First-principles data

Calculations on Al5CrRu6 (space group Cmmm, No. 65) with r²SCAN yield a L* of 80, a redness (a*) of 2, a b* value of 4 and a C* of 5.
Calculations on Ni3Zn2 (space group R-3m, No. 166) with r²SCAN yield a L* of 79, a redness (a*) of -1, a b* value of 10 and a C* of 10.
With r²SCAN, we obtain for MnRh2V (space group P4/mmm, No. 123) a L* of 83, a redness (a*) of -1, a b* value of -3 and a C* of 3.
With r²SCAN, we obtain for NiPdSc4 (space group F-43m, No. 216) a L* of 81, a redness (a*) of -6, a b* value of 1 and a C* of 7.
Calculations on CrIr2Pd (space group R-3m, No. 166) with r²SCAN yield a L* of 86, a redness (a*) of 1, a b* value of 2 and a C* of 2.
Calculations on AuCa2Pd (space group P21/m, No. 11) with r²SCAN yield a L* of 79, a redness (a*) of 1, a b* value of 8 and a C* of 8.
Calculations on Si4Ti2Y (space group Immm, No. 71) with r²SCAN yield a L* of 75, a redness (a*) of 2, a b* value of 6 and a C* of 7.
With r²SCAN, we obtain for Ag4Au4Pd (space group I4/mmm, No. 139) a L* of 84, a redness (a*) of 3, a b* value of 12 and a C* of 13.
With r²SCAN, we obtain for MnRuRhSn (space group F-43m) a L* of 74, a redness (a*) of 0.00, a b* value of -2 and a C* of 2.
Calculations on CuTa5 (space group C2/m, No. 12) with r²SCAN yield a L* of 82, a redness (a*) of 1, a b* value of 5 and a C* of 5.
With r²SCAN, we obtain for YAuIn2 (space group P4/mmm) a L* of 87, a redness (a*) of 0.00, a b* value of 3 and a C* of 3.
Calculations on MnRuV (space group I4mm, No. 107) with r²SCAN yield a L* of 82, a redness (a*) of 1, a b* value of -2 and a C* of 2.
Calculations on Ag7Y2 (space group Cmcm, No. 63) with r²SCAN yield a L* of 82, a redness (a*) of 0.00, a b* value of 7 and a C* of 7.
Calculations on CrMn3W2 (space group R-3m, No. 166) with r²SCAN yield a L* of 81, a redness (a*) of 0.00, a b* value of 1 and a C* of 1.
With r²SCAN, we obtain for AlIrMnRh (space group F-43m, No. 216) a L* of 77, a redness (a*) of -1, a b* value of 2 and a C* of 3.
Calculations on B7Co4Nb3 (space group Cmcm, No. 63) with r²SCAN yield a L* of 78, a redness (a*) of 1, a b* value of 4 and a C* of 4.
With r2SCAN+rVV10, we obtain for Au4GaBi5 (space group C2/m) a L* of 88, a redness (a*) of 0.00, a b* value of 4 and a C* of 4.
Calculations on Rh2Ta3V3 (space group R32, No. 155) with r²SCAN yield a L* of 87, a redness (a*) of -2, a b* value of 5 and a C* of 6.
With r²SCAN, we obtain for Ag4AuZn (space group Amm2, No. 38) a L* of 95, a redness (a*) of -2, a b* value of 9 and a C* of 9.
With r2SCAN+rVV10, we obtain for La3PSe2 (space group Immm, No. 71) a L* of 46, a redness (a*) of -9, a b* value of -15 and a C* of 18.
With r²SCAN, we obtain for Ca2La3Ni2 (space group C2/m, No. 12) a L* of 80, a redness (a*) of 0.00, a b* value of 2 and a C* of 2.
With r²SCAN, we obtain for Cu4MgSb2 (space group P42/mnm, No. 136) a L* of 81, a redness (a*) of -3, a b* value of 5 and a C* of 6.
Calculations on IrRhSi (space group F-43m, No. 216) with r²SCAN yield a L* of 83, a redness (a*) of 1, a b* value of 8 and a C* of 8.
Calculations on AuHf6Sb2 (space group P-62m, No. 189) with r²SCAN yield a L* of 77, a redness (a*) of 0.00, a b* value of 3 and a C* of 3.
Calculations on ordered MgHf0.5Zr0.5Rh2 (space group P4/mmm, No. 123) with r²SCAN yield a L* of 69, a redness (a*) of 3, a b* value of -5 and a C* of 5.
Calculations on PrRh2Si2 (space group I4/mmm, No. 139) with r²SCAN yield a L* of 75, a redness (a*) of 2, a b* value of 11 and a C* of 11.
With r²SCAN, we obtain for CoSbSe (space group Pmn21, No. 31) a L* of 76, a redness (a*) of 1, a b* value of 0.00 and a C* of 1.
Calculations on B2NiRu2 (space group P4/mbm, No. 127) with r²SCAN yield a L* of 85, a redness (a*) of -1, a b* value of 3 and a C* of 3.
Calculations on Co3Ga (space group I4/mmm, No. 139) with r²SCAN yield a L* of 82, a redness (a*) of -2, a b* value of 10 and a C* of 10.
Calculations on DyNi4Si (space group Cmmm, No. 65) with r²SCAN yield a L* of 82, a redness (a*) of 0.00, a b* value of 6 and a C* of 6.
Calculations on BGa2Rh6 (space group Fm-3m, No. 225) with r²SCAN yield a L* of 84, a redness (a*) of -1, a b* value of 4 and a C* of 4.
Calculations on Ge3Pt5Sr (space group Cmcm, No. 63) with r²SCAN yield a L* of 76, a redness (a*) of 1, a b* value of 3 and a C* of 4.